DFT results

HfO₂ + 6.25 at.% Y + 6.25 at.% Nb (cation basis), orthorhombic Pbca, antipolar (clamped to the polar phase's (001) plane at 0% biaxial strain, in its own lowest orientation, one quasi-random Hf28Y2Nb2O64 cell) was studied in r2SCAN+rVV10, where its effective number of nearest neighbors of Y equals 6.8, its d_mean(Y), bond length equals 2.258 Å, its effective number of nearest neighbors of Hf equals 6.8, its d_mean(Hf), bond length equals 2.133 Å, its effective number of nearest neighbors of Nb equals 6.7 and its d_mean(Nb), bond length equals 2.052 Å.
antipolar orthorhombic (Pbca) Hf₀.₅Zr₀.₅O₂ doped with 12.5 cat.% Y, charge-compensated by oxygen vacancies on 3.12% of the O sites (clamped to the polar phase's (111) plane at 0% biaxial strain, in its own lowest orientation, one quasi-random Hf14Zr14Y4O62 cell) was studied in r2SCAN+rVV10, where its effective number of nearest neighbors of Y equals 6.7, its d_mean(Y), bond length equals 2.281 Å, its effective number of nearest neighbors of Hf equals 6.6, its d_mean(Hf), bond length equals 2.123 Å, its effective number of nearest neighbors of Zr equals 6.6 and its d_mean(Zr), bond length equals 2.141 Å.